Calculated properties

formula & case & functional & mean density of states in a window of roughly ±0.2 eV centred on E$_F$ [states/eV per atom] \\
\hline
Ni$_6$Zn$_2$Ge & thin (10-10)-oriented layer, ~12 Å thick, indexed on the ordered crystal's axes & HISS & 0.440 \\